Crystal, Symmetry, Functional, States at Fermi level with spin-orbit coupling [per eV per atom]
cubic BiInMg, "F-43m, #216", r2SCAN+rVV10, 0.04
monoclinic Br8CsIrTl2, "P2/m, #10", r2SCAN+rVV10, 0.29
tetragonal Ba8Bi5Pd, "I-4, #82", r2SCAN+rVV10, 0.53
Ba2PtGa, R3m, r2SCAN+rVV10, 0.85
rhombohedral BiCsKLi, "R3m, #160", r2SCAN+rVV10, 0.011
cubic Ca3Ni6Sn2, "Im-3m, #229", r²SCAN, 0.69
PbSn2Po3, Immm, r2SCAN+rVV10, 0.012
tetragonal Bi5SbSr8, "I-4, #82", r2SCAN+rVV10, 0.42
monoclinic Bi6La5Sr, "C2/m, #12", r2SCAN+rVV10, 0.31
monoclinic Ba6IrN, "C2/m, #12", r2SCAN+rVV10, 0.57
cubic IrO6Sr2Zr, "Fm-3m, #225", r²SCAN, 0.24
La2YbNiPt2Pb3, Amm2, r²SCAN, 1.00
monoclinic Ba6I3RhSe2, "C2/m, #12", r2SCAN+rVV10, 0.46
orthorhombic Ir2MgO6Pd, "Cmmm, #65", r²SCAN, 0.51